Calculated properties

With GGA-PBEsol, we obtain for Mo at an interstitial site in sinoite (disilicon dinitride oxide) (in the lowest form on its migration path) (remark: a rival form or path lies close; the supercell may bias an open shell's anisotropy; not checked against measurements) an algebraically smallest eigenvalue of Pij, the elastic dipole tensor, in the +2 charge state with EF at the valence-band edge (positive if the crystal expands) of -10.0 eV, an intermediate principal value of the force dipole tensor (elastic dipole, positive for dilation of the crystal) in the +2 charge state, EF at the valence band top of -3.7 eV and an elastic dipole tensor, max. principal value (q = +2, EF at VBM, > 0 for expansion) of 0.9 eV.
With LAK on r2SCAN+rVV10 geometries, we obtain for 2H-MoTe2 (P63/mmc) with Nb on 2% of the Mo sites (2.6×10²⁰ cm⁻³) (bulk layered crystal, periodic array of neutral dopants, at the undoped r2SCAN+rVV10 lattice, no spin-orbit coupling) (remark: not checked against measurements) a change in VBM energy due to doping, with the host atom cores as reference of 0.031 eV, an unfolded spectral weight of the valence band maximum of 96 %, a Nb contribution to the valence band maximum of 2.2 %, a ΔEC on doping (host-core aligned) of 0.013 eV, a spectral weight retained by the conduction band edge of 99 % and a fraction of the conduction band edge state on niobium of 0.5 %.
With PBEsol ΔSCF on r2SCAN+rVV10 geometries, we obtain for a Cl atom (bonded to Ta; Cl-Ta 2.36 Å) of intact adsorbed TaCl5 on pristine α-Al2O3(0001) (coverage 0.73 per nm²) (remark: not checked against measurements) a Cl 2p3/2 chemical shift referenced to gas-phase TaCl5, mean of 5 Cl bonded to Ta of -2.50 eV.
With LAK on r2SCAN geometries, we obtain for GaN (hexagonal, P63mc) with 2.78% Cl occupancy on the N site (1.2×10²¹ cm⁻³) (periodic array of neutral dopants, at the undoped r2SCAN lattice, no spin-orbit coupling) (remark: the same calculation in HSE06 missed its lab check) an electron conductivity effective mass of 0.636 m₀ and a bare free-carrier plasmon energy of 2.30 eV.
With HSE, we obtain for a tellurium–zinc divacancy (V_Te–V_Zn) in zinc telluride (ZnTe) in F-43m (in its lowest form at each charge) (remark: not checked against measurements) an algebraically smallest eigenvalue of Pij, the elastic dipole tensor, in the -2 charge state with EF at the valence-band edge (positive if the crystal expands) of -13.5 eV, an intermediate principal value of the force dipole tensor (elastic dipole, positive for dilation of the crystal) in the -2 charge state, EF at the valence band top of -7.7 eV and an elastic dipole tensor, max. principal value (q = -2, EF at VBM, > 0 for expansion) of -6.3 eV.
Calculations on a surface O atom (bonded to Ti, and to Ti of the adsorbate; 0.1 Å below the adsorbate-free surface's top heavy atom; one of 2 alike) beside the adsorbed product of the step O-H* + O-Ti(NEt2)3* → (O)2Ti(NEt2)2* + HNEt2 (earlier: Ti(NEt2)4 binds at O-H and loses NEt2 as HNEt2) on surface-hydroxylated anatase TiO2(001) (4.7 OH_t/nm²) (coverage 0.78 per nm²) with r2SCAN ΔSCF on r2SCAN+rVV10 geometries (remark: its lab check passed, but had no case like this; the real surface's full reconstruction is left out; the product may have lower forms) yield a BE(O 1s) relative to E_vac of the surface prior to adsorption (single-line experimental calibration) of 535.69 eV, an O 1s BE shift from the substrate signal of 0.04 eV, an O 1s BE shift from the substrate line (initial-state part only) of -0.20 eV and a final-state relaxation term in BE(O 1s) − BE(substrate O 1s) of 0.24 eV.
With optB88-vdW//rev-vdW-DF2, we obtain for Al(EtCp)Cl2 adsorbed on Al/Ru-terminated RuAl(110) (remark: the same calculation in rev-vdW-DF2 missed its lab check; an adsorbate's ring lies on the surface, and has nearly left its metal) a surface binding energy of the adsorbate, Eb (negative if bound) of -3.31 eV and a formation energy taking Al(s), CH4(g), HCl(g) and H2(g) as the reference states of 1.17 eV.
With RPBE//rev-vdW-DF2, we obtain for adsorbed PtI on Pt(111) (remark: the same calculation in rev-vdW-DF2 missed its lab check) an energy of formation from Pt(s), HI(g) and H2(g) of -0.36 eV.
Calculations on a surface Hf atom (bonded to 6 O, and to O of the adsorbate; 1.6 Å below the adsorbate-free surface's top heavy atom; one of 3 alike) beside intact adsorbed Co(CO)3(NO) on hydroxylated monoclinic HfO2(-111) surface (2.3 terminal OH/nm², 2.3 bridging OH/nm²) (coverage 0.76 per nm²) with r2SCAN+rVV10 (remark: a bond of the surface opens) yield a minimum Hf–O bond length of 2.07 Å, a max. Hf-O bond distance of 2.28 Å and a length of the Hf-O bond to the adsorbed species of 2.26 Å.
Calculations on dissociation of adsorbed O2 into 2 adsorbed O on Ru(10-15) precovered with 1.2 2,4-dimethylpentadienyl per nm² (1.69 nm² cell, dmpd: 2,4-dimethylpentadienyl) with harmonic transition-state theory on rev-vdW-DF2 (remark: this method missed its lab check on clean surfaces' barriers; an adsorbed state may be short-lived; it may split as it lands) yield a log10 of the forward rate constant in s⁻¹ at 200 °C of 13.0, a log10 of the forward rate constant in s⁻¹ at 300 °C of 13.0 and a log10 of the forward rate constant in s⁻¹ at 400 °C of 13.0.
Calculations on randomly distributed substitutional Ir on Al sites in aluminum (Al) in Fm-3m (12.0 per 100 lattice sites, atoms at rest, averaged over directions) with r2SCAN + Kubo-Greenwood on PBEsol geometries yield a ρ_res of 58.4 μΩ-cm and a specific residual resistivity of the defects ρ0/c of 4.9 μΩ cm per % of sites.
With r2SCAN ΔSCF, we obtain for a Ga atom (neighbours O at 1.80, 1.87, 1.87 and 1.88 Å; nearest metal In at 3.09 Å; 2.67 Å from the defect) at interstitial H (charge +1; as a hydroxyl; nearest metals In at 2.6 Å, Ga at 2.7 Å, In at 2.7 Å, In at 3.3 Å and In at 3.4 Å) in amorphous multicomponent oxide with In, Ga and Zn cations in a mole ratio of 10:1:1 (remark: not checked against measurements; a learned potential made the glass; includes a lasting rearrangement of the glass; without the cell's charged background, about 0.2 eV higher per unit of positive charge) a gallium 2p core-level binding energy minus its mean value in the film without defects of 0.37 eV.
With B3LYP-D4/C-PCM with no outer waters, we obtain for the [Ti(C6H13NO3)(OH)2] species in an aqueous medium (distorted octahedral, singlet, ligand bound by 2 alcohol O, 1 alcohol OH and 1 amine N, protonated at coordinated alcohol O; ligand, in any protonation state: triethanolamine) a length of the O–H bond to the most positive H atom of 0.971 Å, a zero-point vibrational energy of 597.3 kJ/mol and a number of atoms coordinated to Ti of 6.
With r2SCAN+rVV10, we obtain for the reaction Hf(OiPr)* + F* + iPrOH(g) → Hf(OiPr)2* + HF(g) at a top Hf atom (originally bonded to 6 F; already out on the surface, 6.3 Å from its lattice site) on F-covered monoclinic HfO2(-111), 18.3 F atoms/nm² (in a rebuilt form of the surface, 1.31 nm² cell) (remark: not checked against measurements; a state may be metastable; includes a rearrangement of the surface; the surface has many rebuilt forms, and lower ones may exist; the surface is metastable, as it has a lower form) a reaction energy of the ligand uptake step of -0.22 eV.
With rev-vdW-DF2, we obtain for a bilayer of GaSe-type GaInS2 (S-In-Ga-S from the bottom) on ZrS2 midway between AbC AccA and AbC BaaB stacking (sites lettered from the bottom, anions in capitals, strained to a common lattice) (remark: not checked against measurements) an energy relative to AbC AccA stacking of 19.57 meV per unit cell, an interlayer distance between facing atomic planes of 3.087 Å and an electrostatic potential step Δφ across the slab (vacuum above minus below) of 375.2 mV.
Calculations on the reaction Cu(hfac)2(g) + 21/8 O2(g) → Cu(s) + 5/2 CF4(g) + 7/4 CO2(g) + 23/4 CO(g) + 2 HF(g) (hfac: hexafluoroacetylacetonate) with ωB97M(2) with measured sublimation enthalpies (remark: the same calculation in ωB97M-V missed its lab check) yield a reaction enthalpy ΔH at T = 298 K of -10.90 eV.
Calculations on an In atom (neighbours O at 2.06, 2.13, 2.13, 2.14 and 2.23 Å; nearest metal In at 3.14 Å; 2.22 Å from the defect) at an O vacancy (charge +2; the missing O was bonded to 2 In and 1 Ga; nearest metals Ga at 2.1 Å, In at 2.2 Å, In at 2.3 Å, In at 3.1 Å and Zn at 3.4 Å) in amorphous multicomponent oxide with In, Ga and Zn cations in a mole ratio of 3:1:1 with LAK on r2SCAN geometries (remark: such values missed their lab check, which had only other elements; a learned potential made the glass) yield a ¹¹⁵In quadrupolar coupling constant C_Q of 291 MHz and an asymmetry parameter η of the electric field gradient tensor of 0.74.
Calculations on an In atom (with a share of the trapped electrons; neighbours O at 2.12, 2.17, 2.27 and 2.31 Å; nearest metal Zn at 2.85 Å; 1.68 Å from the defect) at an O vacancy (charge 0; the missing O was bonded to 1 In and 3 Zn; nearest metals In at 1.7 Å, Zn at 1.8 Å, Zn at 2.1 Å, Zn at 2.5 Å and In at 3.3 Å) in amorphous In-Zn oxide (In:Zn = 1:3) with r²SCAN (remark: not checked against measurements; a learned potential made the glass; it may ionize in a larger cell; with the core hole its sign may differ) yield an initial-state indium 1s core-electron binding energy minus its mean value in the film without defects of -0.14 eV and an initial-state ΔBE(In 1s) vs. the same atom without the defect of 0.39 eV.
Calculations on HCHO* decomposition to HCO* and H* on the (110) face of molybdenum carrying 2.3 acetylacetonate groups per square nanometer (1.75 nm² cell, acac: acetylacetonate) with RPBE//rev-vdW-DF2 (remark: the layer has a lower arrangement that the search missed) yield a forward barrier Ea,fwd, referenced to the adsorbed reactant of 0.09 eV.
With HSE06 ΔSCF on r2SCAN+rVV10 geometries, we obtain for a C atom (in C3H9Si; bonded to 3 H and Si; one of 3 alike) of reacted SiMe3Cl (split into C3H9Si (on F) and Cl (on Ga)) on β-Ga2O3(010), fluorinated to 2.9 nm⁻² terminal and 8.7 nm⁻² bridging F (coverage 0.73 per nm²) (remark: not checked against measurements; the surface is metastable, as it has a lower form; other products may be lower) a shift of the carbon 1s binding energy from that of carbon bonded to 3 H and one Si in trimethylsilyl chloride vapour of -0.09 eV.
Calculations on an S atom (bonded to 2 C) of intact adsorbed thiophene on bare Ge(100) p(2×2) surface with tilted dimers (coverage 0.78 per nm²) with r2SCAN+rVV10 yield a minimum S–C bond length of 1.81 Å, a max. S-C bond distance of 1.82 Å and a height h above the top non-H atom of the adsorbate-free slab of 1.9 Å.
With rev-vdW-DF2, we obtain for the reaction Ti(N(CH3)2)3Cp(g) + 2 SiH2Cl2(g) → TiSi2(s) + CpH(g) + 3 CH3NCH2(g) + H2(g) + 4 HCl(g) (remark: this method missed its lab check, putting depositions too far uphill) an electronic energy change of the reaction, ΔE of 7.06 eV, a Gibbs free energy change at 200 °C for gaseous reactants and products each at 1 bar of 2.49 eV, a Gibbs free energy change at 300 °C for gaseous reactants and products each at 1 bar of 1.65 eV and a Gibbs free energy change at 400 °C for gaseous reactants and products each at 1 bar of 0.81 eV.
With r²SCAN, we obtain for wurtzite CdS (P6₃mc) containing 1.2×10²¹ cm⁻³ of I on the S site (6.25% substitution) (periodic array of neutral dopants, at the undoped r2SCAN+rVV10 lattice, no spin-orbit coupling) (remark: the same calculation in HSE06 missed its lab check) a Fermi level with the valence band maximum set to zero of 2.941 eV, an energy upshift ΔE of the fundamental absorption edge of 1.511 eV, an electron conductivity effective mass of 0.517 m₀ and a bare free-carrier plasmon energy of 1.82 eV.
Calculations on the gas-phase protolysis SiH(N(CH3)2)3 + CH3OH → SiH(N(CH3)2)2(OCH3) + HN(CH3)2 with ωB97M-V//ωB97X-D3(BJ) (remark: this method missed its lab check on activation energies) yield an activation enthalpy at 298 K relative to the separated reactants on the singlet surface of 60.0 kJ/mol.